DFT results

r²SCAN gives O12 Pb4 Ti3 Zr1 in #107 a mean Bader charge (Pb) of 1.42 e, a mean Bader charge (Zr) of 2.63 e, a mean Bader charge (Ti) of 2.30 e and a mean Bader charge (O) of -1.27 e. r2SCAN+rVV10 gives U(PO4)F2 in Pmmn a mean Bader basin volume (U) of 15.7 Å³, a mean Bader basin volume (P) of 2.8 Å³, a mean Bader basin volume (O) of 16.9 Å³ and a mean Bader basin volume (F) of 17.5 Å³. r²SCAN predicts that Cu1 Eu1 F1 Te1 in #129 has a quadrupole coupling size (Cu) of 2.62 MHz, a highest NQR line (Cu) of 1.31 MHz, a field gradient Vzz (Te) of 2.69 ×10²¹ V/m², a field gradient's asymmetry (Te) of 0.00, a field gradient Vzz (F) of -0.064 ×10²¹ V/m² and a field gradient's asymmetry (F) of 0.00. r²SCAN gives Mn5 Ru3 in #65 a unscreened plasma energy of free electrons of 3.62 eV, a least unscreened plasma energy over polarisations of 3.31 eV, a lowest plasmon of 10.55 eV, a sunlight absorbed by an opaque piece of 37 %, a daylight through a 10 nm film of 12 % and a width of hyperbolic range of 0.00 eV. r²SCAN gives antiperovskite Lu<sub>3</sub>AlC a field gradient Vzz (Lu) of -53.3 ×10²¹ V/m², a field gradient's asymmetry (Lu) of 0.00, a quadrupole coupling size (Lu) of 4500 MHz, a highest NQR line (Lu) of 964 MHz, a field gradient Vzz (Al) of 0.00 ×10²¹ V/m² and a field gradient Vzz (C) of 0.00 ×10²¹ V/m². r²SCAN predicts that Co3 N1 Sn1 in #227 has a field gradient Vzz (Co) of 3.47 ×10²¹ V/m², a field gradient's asymmetry (Co) of 0.26, a quadrupole coupling size (Co) of 35.2 MHz, a highest NQR line (Co) of 7.49 MHz, a field gradient Vzz (Sn) of 38.1 ×10²¹ V/m² and a field gradient's asymmetry (Sn) of 0.04. r²SCAN gives SrPd2Sb in Pnma a states at Fermi level with spin-orbit coupling of 0.33 per eV per atom. r2SCAN+rVV10 gives As2 Rb2 Sr1 Yb1 in #115 a mean electron mass of 0.59 m_e.